First-principles data

GGA-PBEsol gives SrMo8C9 (Cc) (middle pair) (remark: doubtful: the cell, or its vacuum, may be too small for this result) a defect–defect interaction energy (negative if attractive) of -0.339 eV.
PET-OMat-S (machine-learned potential) gives Zr10Mo10B2C13 (P1) (far pair) (remark: doubtful: the cells may differ in a second way, such as a distortion that only some of them made, so their differences needn't come from the stated change) a defect–defect interaction energy (negative if attractive) of 0.332 eV.
HSE06 predicts that Mg7CuSi4 (P-1) (close pair) (remark: doubtful: it includes the strain energy of another functional's geometry) has a defect–defect interaction energy (negative if attractive) of -0.066 eV.
PET-OMAD-S (machine-learned potential) predicts that Au6Ag15Zn10Ni2 (C2/m) (middle pair) has a defect–defect interaction energy (negative if attractive) of -0.032 eV.